Compound, Functional, Remark, Δ_rE for separately adsorbed species [eV]
breakdown of RuH(PF3)3 already adsorbed on Al/Ru-terminated RuAl(110) into RuH(PF3)2* and PF3*, r²SCAN+rVV10//rev-vdW-DF2, this method puts whole depositions too far uphill; the slab's lower magnetic state isn't used, -0.64